First-principles data

compound; space group; system; theory; result
Cu₂ZrTe₃; No. 12; under 6 GPa pressure; DFT-r2SCAN; "distance from Zr to its farthest first-shell neighbor 2.997 angstrom; relative change in volume ΔV/V_0 -10.06 %"
ZrTe₂S₆; No. 12; (001) biaxial strain, ε = -2%; r²SCAN+D3(BJ); "distance from Zr to its farthest first-shell neighbor 2.576 angstrom; relative change in the (001) interplanar spacing 0.903 %"